| formula | functional | remark | result |
|---|---|---|---|
| amorphous Si0.18Se0.82 | r2SCAN with HSE06's shift | a learned potential made the glass; this method failed a lab check: Tauc gap, between like materials | calculated Tauc gap 1.685 eV |
| amorphous Al0.45Sr0.33Hf0.22O1.445 | r2SCAN with HSE06's shift | a learned potential made the glass | calculated Tauc gap 5.582 eV; refractive index at 633 nm 1.774 |
| amorphous Ge35Sb7Se58 | r2SCAN with HSE06's shift | a learned potential made the glass; this method failed a lab check: Tauc gap, between like materials | calculated Tauc gap 1.338 eV |
| amorphous Ge42Se30S28 | r2SCAN with HSE06's shift | a learned potential made the glass; this method failed a lab check: Tauc gap, between like materials | calculated Tauc gap 1.365 eV |
| amorphous Ge0.22Te0.3Se0.48 | r2SCAN with HSE06's shift | a learned potential made the glass; this method failed a lab check: Tauc gap, between like materials | calculated Tauc gap 1.039 eV |
| amorphous Al54La46 oxide | r2SCAN with HSE06's shift | a learned potential made the glass | calculated Tauc gap 5.672 eV; refractive index at 633 nm 1.873 |
| amorphous Si0.5Al0.24B0.17Mg0.09O1.705 | r2SCAN with HSE06's shift | a learned potential made the glass | calculated Tauc gap 6.609 eV; refractive index at 633 nm 1.534 |
| amorphous Si0.39Ca0.37B0.24O1.51 | r2SCAN with HSE06's shift | a learned potential made the glass | calculated Tauc gap 6.698 eV; refractive index at 633 nm 1.612 |
| amorphous La0.48Al0.23Si0.19Hf0.1O1.645 | r2SCAN with HSE06's shift | a learned potential made the glass | calculated Tauc gap 5.842 eV; refractive index at 633 nm 1.890 |
| amorphous Hf88Al12 oxide | r2SCAN with HSE06's shift | a learned potential made the glass | calculated Tauc gap 5.414 eV; refractive index at 633 nm 2.068 |
| amorphous SiCaBOxNy (Si:Ca:B = 86:8:6, O:N = 65:35) | r2SCAN with HSE06's shift | a learned potential made the glass | calculated Tauc gap 5.271 eV; refractive index at 633 nm 1.695 |
| amorphous Si46Al35Ca19 oxynitride with 32% N | r2SCAN with HSE06's shift | a learned potential made the glass | calculated Tauc gap 5.152 eV; refractive index at 633 nm 1.760 |